{"formula": "ordered GaP0.2As0.8", "sg": "R3m, no. 160", "xc": "DFT (PBEsol)", "elastic stiffness constant C13 [GPa]": 34.15, "elastic stiffness constant C33 [GPa]": 149.8, "elastic stiffness constant C44 [GPa]": 39.88, "Poisson's ratio from the Hill-averaged bulk and shear moduli": 0.242, "estimated Vickers hardness (empirical correlation) [GPa]": 6.798, "polycrystalline longitudinal elastic wave velocity v_l [km/s]": 5.097}
{"formula": "ScAlO3", "sg": "R3c, no. 161", "xc": "DFT (PBEsol)", "elastic stiffness constant C13 [GPa]": 99.40, "elastic stiffness constant C33 [GPa]": 255.6, "elastic stiffness constant C44 [GPa]": 106.5, "Poisson's ratio from the Hill-averaged bulk and shear moduli": 0.267, "polycrystalline longitudinal elastic wave velocity v_l [km/s]": 8.978, "v_t (polycrystal) [km/s]": 5.065, "measured": "ScAlO3 (Pnma): longitudinal speed of sound 9.25 km/s (polycrystal, bulk density 4.15 g/cm3); ScAlO3 (perovskite, Pnma): transverse speed of sound 5.72 km/s (isotropic aggregate)"}
{"formula": "WMoSb2", "sg": "P-6m2", "xc": "DFT (PBE)", "elastic stiffness constant C13 [GPa]": 137.4, "elastic stiffness constant C33 [GPa]": 279.4, "elastic stiffness constant C44 [GPa]": 126.8, "Poisson's ratio from the Hill-averaged bulk and shear moduli": 0.286, "polycrystalline longitudinal elastic wave velocity v_l [km/s]": 4.737, "v_t (polycrystal) [km/s]": 2.592}
{"formula": "Li2NbBiO6", "sg": "R-3, no. 148", "xc": "DFT (PBEsol)", "elastic stiffness constant C13 [GPa]": 92.57, "elastic stiffness constant C33 [GPa]": 204.3, "elastic stiffness constant C44 [GPa]": 89.69, "Poisson's ratio from the Hill-averaged bulk and shear moduli": 0.248, "polycrystalline longitudinal elastic wave velocity v_l [km/s]": 6.127, "v_t (polycrystal) [km/s]": 3.545}